First-principles data

Rb2CuSbCl6 (Fm-3m, No. 225) by r²SCAN -> calculated band-gap energy 0.85 eV